We ran DFT (PBEsol) on PbCeTeO6 [Pna2_1] and found that its modulus of rigidity (G) is 39 GPa and its E is 101 GPa. We ran anisotropic Eliashberg theory in r2SCAN on Nb2RuB2 [P4/mnc] and found that its T_c (anisotropic Eliashberg, r2SCAN) is 4.3 K. When SrLaRu2O6 (2 1 1) [Pmn2_1] is calculated with r2SCAN meta-GGA, the surface energy is 1.37 J/m2. We ran Boltzmann equation in r2SCAN, with Ir's mass set to 102.9 on ZnIr2Se4 [Fd-3m] (temperature: 300, mass of: Ir, mass: 102.9) and found that its coherence fraction κ_C/(κ_P + κ_C) at 300 K from r2SCAN BTE calculations with one element's mass modified is 1.44 %, its r2SCAN BTE 4ph share of heat-carrying phonon scattering at T = 300 K with mass substitution on one element is 4.2 %, its Λ_50 at 300 K (phonon BTE, r2SCAN, mass of one element changed) is 124.1 nm, its κ_L along a at 300 K (BTE, r2SCAN, one element's mass modified) is 16.04 W/mK, its κ_l,b (300 K, BTE, r2SCAN, mass substitution on one element) is 16.04 W/mK and its κ_L along c at 300 K (r2SCAN BTE, mass of one atomic species changed) is 16.04 W/mK. When CrH3 [R-3c] is calculated with r2SCAN meta-GGA, the K_0 is 35 GPa. When Mg2Fe3Si3N8 [P-4] is calculated with r2SCAN meta-GGA (remark: the magnetic order is undecided), the net magnetization is 0.25 μ_B/atom. When SrCaN [R3m] (spin-orbit: if heavy) is calculated with r2SCAN meta-GGA, the phonon-limited resistivity at 300 K along the most conductive direction (r2SCAN, with any spin-orbit correction) is 6.65 μΩ-cm, the r2SCAN electrical resistivity anisotropy ratio (max/min, including any SOC correction) is 18.13, the Ziman resistivity ρ_e-ph at T = 77 K (r²SCAN plus SOC correction, if any) is 1.10 μΩ-cm, the d ln ρ_e-ph/dT at T = 300 K (r2SCAN, SOC-corrected where applicable) is 0.397 % per K, the electron transport relaxation time τ_tr at 300 K (Drude model, r2SCAN, incl. any SOC correction) is 68.4 fs and the plasma frequency ω_p (r²SCAN, with any spin-orbit correction) is 2.72 eV. We ran r2SCAN meta-GGA on CrFe3Si4 [Im-3m] and found that its maximum local magnetic moment is 1.00 μ_B, its magnetization is 0.19 T, its absolute value of the spin polarization at E_F is 64 % and its FM stabilisation energy against the most favourable competing order is 18 meV per magnetic atom. When InGaVO4 [R3m] is calculated with r2SCAN meta-GGA, the formation energy is -1.99 eV/atom. When SnSiO4 [Cmcm] is calculated with r2SCAN meta-GGA, the net magnetization is 0.00 μ_B/atom. We ran r2SCAN meta-GGA on GdAlNb2O6 (0 1 1) [Ima2] (remark: may be polar) and found that its surface energy is 1.78 J/m2. We ran HSE06 hybrid DFT on Sn3As4 [P-43m] and found that its formation energy is -0.04 eV/atom. We ran r2SCAN+rVV10 on ZnInNS [P3m1] and found that its formation energy is -0.51 eV/atom. We ran HSE06, on the structure from r2SCAN+U on Cr16O23 [C2] and found that its ε_∞ (HSE06) is 6.61. We ran r2SCAN meta-GGA on Pd8Ge [I4/mmm] and found that its K_0 is 183 GPa. When Zr2Be2C3 [R-3m] is calculated with r2SCAN meta-GGA, the electrical resistivity due to phonon scattering at 300 K in the direction of highest conductivity, calculated with r²SCAN is 16.32 μΩ-cm, the resistivity anisotropy ρ_max/ρ_min (r2SCAN) is 1.23, the ρ_ph(77 K) from Ziman's formula with r2SCAN is 0.80 μΩ-cm, the temperature coefficient of resistivity (TCR) due to electron-phonon scattering at 300 K is 0.528 % per K, the r2SCAN Drude scattering time τ at 300 K is 26.7 fs and the Drude plasma frequency calculated with r2SCAN is 3.24 eV. We ran Boltzmann equation in PET-MAD, on a structure that the potential relaxed and DFT didn't on Be6SiS8 [P-42m] (temperature: 300) and found that its κ_C/(κ_P + κ_C) at 300 K (phonon BTE, ML potential) is 0.85 %, its 4ph share of the total scattering rate of heat-carrying phonons at 300 K (phonon BTE with an ML potential) is 3.5 %, its thermal-conductivity-weighted median phonon mean free path at 300 K from the BTE with a machine-learning interatomic potential is 172.1 nm, its lattice thermal conductivity along the a axis at 300 K from the Boltzmann transport equation with a machine learning interatomic potential is 53.47 W/mK, its MLIP-BTE κ_l ∥ b at 300 K is 53.47 W/mK and its lattice contribution to the c-axis thermal conductivity at 300 K from Boltzmann transport theory with a machine learning potential (MLP) is 56.70 W/mK. When Cs3Ba2W2O8(AsO4) [P-1] is calculated with r2SCAN0, the net magnetization is 0.00 μ_B/atom. When AgCu2TaTeSe3 [Cm] (gap: HSE06, wavelength: 193, period: 100, width: 30, height: 150) is calculated with r2SCAN with the gap of HSE06, with independent particles, the film RI at 193 nm is 2.20 and the extinction coefficient k of the film at 193 nm is 1.31. We ran r2SCAN meta-GGA on CaAl2O4 [P2_1/m] and found that its formation energy is -3.33 eV/atom. In experiments on CaAl2O4 (orthorhombic), the formation enthalpy is -2326 kJ/mol. When AcTe2S [Cmcm] is calculated with r2SCAN+rVV10, the atomic volume is 30.3 Å3/atom. We ran r2SCAN+rVV10 on CaSn4Te5 (1 1 4) [I4/mmm] and found that its surface energy is 0.38 J/m2. We ran r2SCAN meta-GGA on PbBrCl [Pnma] and found that its atomic volume is 28.1 Å3/atom. When LiAlSi2O6 [C2/c] (temperature: 300) is calculated with Boltzmann equation in PET-MAD, on a structure that the potential relaxed and DFT didn't, the 4ph share of the total scattering rate of heat-carrying phonons at 300 K (phonon BTE with an ML potential) is 11.7 %, the thermal-conductivity-weighted median phonon mean free path at 300 K from the BTE with a machine-learning interatomic potential is 8.1 nm, the lattice thermal conductivity along the a axis at 300 K from the Boltzmann transport equation with a machine learning interatomic potential is 3.83 W/mK, the MLIP-BTE κ_l ∥ b at 300 K is 4.20 W/mK and the lattice contribution to the c-axis thermal conductivity at 300 K from Boltzmann transport theory with a machine learning potential (MLP) is 6.90 W/mK. In experiments on LiAlSi2O6 (C2/c), the thermal conductivity is 5.65 W/(m K) (spodumene, 298 K, natural).